Q: What does PET-OMAD-S (machine-learned potential) give for Sc2CaGe2 (space group P4mm, No. 99)?
A: The Hill shear modulus is 10.11 GPa, the aggregate Young's modulus Y (VRH) is 27.85 GPa, the C11 is 82.98 GPa, the C12 is 3.18 GPa, the C13 is 31.29 GPa and the C33 is 45.10 GPa.

Task: estimate the EAM (force field) result for Ag4Pt4CoFe3 (space group Pmm2, No. 25).
Answer: Hill shear modulus 63.79 GPa, aggregate Young's modulus Y (VRH) 171.9 GPa, Poisson's ratio (Voigt–Reuss–Hill average) 0.348, aggregate compressional wave velocity V_P 4.407 km s⁻¹, v_t (polycrystal) 2.130 km s⁻¹ and elastic-constant Debye temperature T_D 294.6 K

Q: What does MACE-MPA-0 (machine-learned potential) give for Pd2Co3 (space group C2/m, No. 12)?
A: The Hill shear modulus is 78.29 GPa, the aggregate Young's modulus Y (VRH) is 205.7 GPa, the Poisson's ratio (Voigt–Reuss–Hill average) is 0.313, the aggregate compressional wave velocity V_P is 5.376 km s⁻¹, the v_t (polycrystal) is 2.802 km s⁻¹ and the elastic-constant Debye temperature T_D is 397.2 K.

Task: estimate the PET-OMat-S (machine-learned potential) result for VTiTa2Si4 (space group P2/m, No. 10).
Answer: Hill shear modulus 45.76 GPa and aggregate Young's modulus Y (VRH) 123.8 GPa

Q: What does SevenNet-l3i5 (machine-learned potential) give for AlInCdO4 (space group R3m, No. 160)?
A: The Hill shear modulus is 39.39 GPa, the aggregate Young's modulus Y (VRH) is 108.7 GPa, the C11 is 202.6 GPa, the C12 is 111.0 GPa, the C13 is 117.1 GPa and the C33 is 276.7 GPa.

Q: What does GGA-PBEsol give for In4ThC4 (space group I4/m, No. 87)?
A: The Hill shear modulus is 54.80 GPa, the aggregate Young's modulus Y (VRH) is 143.7 GPa, the C11 is 205.4 GPa, the C12 is 104.0 GPa and the C13 is 56.59 GPa.

Task: estimate the SevenNet-l3i5 (machine-learned potential) result for ordered Sn0.75Si0.25O2 (space group C2, No. 5).
Answer: Hill shear modulus 41.70 GPa, aggregate Young's modulus Y (VRH) 110.5 GPa, Poisson's ratio (Voigt–Reuss–Hill average) 0.324, aggregate compressional wave velocity V_P 5.505 km s⁻¹, v_t (polycrystal) 2.807 km s⁻¹ and elastic-constant Debye temperature T_D 394.3 K

Q: What does SevenNet-l3i5 (machine-learned potential) give for SnPd2Au (space group Ama2, No. 40)?
A: The Hill shear modulus is 16.32 GPa, the aggregate Young's modulus Y (VRH) is 46.91 GPa, the Poisson's ratio (Voigt–Reuss–Hill average) is 0.437, the aggregate compressional wave velocity V_P is 3.407 km s⁻¹, the v_t (polycrystal) is 1.139 km s⁻¹ and the elastic-constant Debye temperature T_D is 148.8 K.

Q: What does GGA-PBEsol give for Na2NiF6 (space group Fm-3m)?
A: The Hill shear modulus is 17.23 GPa, the aggregate Young's modulus Y (VRH) is 44.42 GPa, the C11 is 54.70 GPa, the C12 is 25.33 GPa and the C44 is 19.16 GPa.

Q: What does GFN1-xTB (tight binding) give for 3C-Ag?
A: The Hill shear modulus is 21.12 GPa, the aggregate Young's modulus Y (VRH) is 59.66 GPa, the C11 is 131.0 GPa, the C12 is 104.4 GPa, the C44 is 28.79 GPa and the Poisson's ratio (Voigt–Reuss–Hill average) is 0.412.
In the lab, it shows a shear modulus of 28 GPa (single crystal), a Young's modulus of 78 GPa (approximate), a C11 of 124 GPa (fcc, 298 K), a C12 of 90 GPa (fcc, single crystal), a C44 of 44.3 GPa (single crystal, 293 K, ultrasonic) and a Poisson's ratio of 0.367 (fcc).

Task: estimate the PET-MAD-S 1.6 (machine-learned potential) result for Pt3Ru7 (space group Amm2, No. 38).
Answer: Hill shear modulus 127.3 GPa and aggregate Young's modulus Y (VRH) 332.2 GPa

Q: What does PET-OMat-S (machine-learned potential) give for HgMg3S2Se2 (space group Cm, No. 8)?
A: The Hill shear modulus is 16.29 GPa, the aggregate Young's modulus Y (VRH) is 43.92 GPa, the Poisson's ratio (Voigt–Reuss–Hill average) is 0.348, the aggregate compressional wave velocity V_P is 4.190 km s⁻¹, the v_t (polycrystal) is 2.022 km s⁻¹ and the elastic-constant Debye temperature T_D is 228.9 K.

Q: What does GGA-PBE give for ordered Mg0.75Zn0.25O (space group Pm-3m, No. 221)?
A: The Hill shear modulus is 114.7 GPa, the aggregate Young's modulus Y (VRH) is 278.5 GPa and the relative total energy (C2/m phase taken as zero) is -0.68 meV atom⁻¹.

Task: estimate the r²SCAN result for HgBaO2 (space group R-3m, No. 166).
Answer: Hill shear modulus 10.71 GPa, aggregate Young's modulus Y (VRH) 30.07 GPa, C11 63.05 GPa, C12 31.40 GPa and C13 45.00 GPa

Q: What does MACE-MPA-0 (machine-learned potential) give for FeHfH2 (space group Cmmm, No. 65)?
A: The Hill shear modulus is 57.17 GPa, the aggregate Young's modulus Y (VRH) is 155.9 GPa, the Poisson's ratio (Voigt–Reuss–Hill average) is 0.364, the aggregate compressional wave velocity V_P is 4.881 km s⁻¹, the v_t (polycrystal) is 2.257 km s⁻¹ and the elastic-constant Debye temperature T_D is 367.4 K.

Task: estimate the PET-OMat-S (machine-learned potential) result for TaSi4C5 (space group P3m1).
Answer: Hill shear modulus 117.1 GPa, aggregate Young's modulus Y (VRH) 293.9 GPa, C11 404.1 GPa, C12 84.65 GPa, C13 96.11 GPa and C33 436.6 GPa